Calculated properties

When Na₂Ga₂S₃Se (R3m, rhombohedral) is calculated with PET-OMAD-S (machine-learned potential) (remark: doubtful: it includes the strain energy of another functional's geometry), the formation enthalpy is -0.19 eV/atom.